Calculations on Ni7RuSi12 [C222] with DFT (PBEsol) (remark: doubtful: the cell and its end members may not have kept one structure) yield a formation energy referenced to the P-4c2 phases of Ru2Si3 and Ni2Si3 of 29.39 meV per atom.